First-principles data

Calculations on SrMgSn2O6 in R3 (on the lattice of MgCdSn2O6) with DD-RSH-CAM yield a calculated Eg^dir of 5.995 eV.
Calculations on BTe in Fmm2 (under +3.38% shear between [010] and [100]) with r2SCAN+rVV10 (remark: doubtful: the k-points may have missed a band edge, or a crossing of bands) yield a calculated Eg^dir of 2.607 eV.
Calculations on TiRh₆Al₅ in Cmmm with PET-OMat-S (machine-learned potential) yield an E_form of -1.05 eV per atom.
With r²SCAN, we obtain for BaPd2In5 in Immm an E_form of -0.59 eV per atom.
With mTASK, we obtain for Sc₂CF₂ in P-3m1 (remark: doubtful) a hole effective mass mh* harmonically averaged over directions of 1.133 m_e.
With r²SCAN, we obtain for PtCu₂Al in P4/mmm a bulk modulus B0 of 182 GPa.
With PBEsol, we obtain for Pb3SiC in Cm a density of states within about 0.2 eV of the Fermi energy of 0.285 states/eV per atom.
Calculations on HfSn₂PtS₈ in P2/m with SCAN+rVV10 yield a hole effective mass mh* harmonically averaged over directions of 1.101 m_e.
Calculations on YCo5 in P6/mmm (-1% uniaxial strain along [11-20]) with AM05 yield a density of states within about 0.2 eV of the Fermi energy of 1.588 states/eV per atom, a spin polarization near the Fermi level of -73.63 % and a largest atomic spin magnetic moment of 1.418 Bohr magnetons. Experiment gives unstrained YCo5 (CaCu5 type, P6/mmm) an ordered moment of 1.74 μB (for Co, neutron diffraction).
With r²SCAN, we obtain for Rb2Au6SnPb in R3m a volume per atom of 29.1 Å³ per atom.
With PBEsol, we obtain for GeSi₆C in Amm2 (-0.75% uniaxial strain parallel to [001]) a calculated band-gap energy of 0.00 eV.
With AM05, we obtain for In₃S₄ in Fd-3m (-2% equibiaxial strain in (001)) a density of states within about 0.4 eV of the Fermi energy of 0.332 states/eV per atom.
With SCAN+rVV10, we obtain for YAgSe₂ in C2/m (+3% equibiaxial strain in (100)) a hole effective mass mh* harmonically averaged over directions of 0.704 m_e.
Calculations on HfNiC₂ in P4/nmm with PET-OMat-S (machine-learned potential) (remark: without LO-TO splitting) yield a maximum zone-center phonon frequency (no LO-TO splitting) of 1125 cm^-1.
Calculations on C₂H₃N (acetonitrile) in P2₁/c with HSE06+D3(BJ) (remark: doubtful) yield a hole effective mass mh* harmonically averaged over directions of 6.936 m_e.
With MS2, we obtain for SnGaSiN₃ in Cc (remark: doubtful: it includes the strain energy of another functional's geometry) an E_form of -0.34 eV per atom.
With r²SCAN, we obtain for CrWN2 in Pmm2 a density of states within about 0.2 eV of the Fermi energy of 0.637 states/eV per atom and an average Fermi velocity of 3.266 10⁵ m/s.
With LDA, we obtain for SiH₃F (fluorosilane) in P2₁/c (under +1.5% shear between [001] and [010]) (remark: doubtful) a hole effective mass mh* harmonically averaged over directions of 2.384 m_e.
Calculations on BeZn5Se2Te4 in P3m1 with PBEsol yield an electron band mass of 0.12 m_e.
With r²SCAN, we obtain for L12 Ni₃Sn in Pm-3m (+2.4% strain along the [001] axis, no transverse cell relaxation) an average nearest-neighbor distance of 2.610 Å, a shortest Sn–neighbor distance in the first coordination shell of 2.610 Å and a maximum distance from Sn to its first-shell neighbors of 2.642 Å.
With DD-RSH-CAM, we obtain for GaAlPAs in Pmm2 a calculated band-gap energy of 1.88 eV.
Calculations on ScInSe2 in R-3m with PBEsol yield a volume per atom of 24.2 Å³ per atom.
With r²SCAN, we obtain for Cd₂TaN₃ in C2/m a volume per atom of 12.6 Å³ per atom.
With LDA, we obtain for Mg₂SnSiAs₄ in I-4 (+2% equibiaxial strain in (100)) an electron band mass of 0.09 m_e.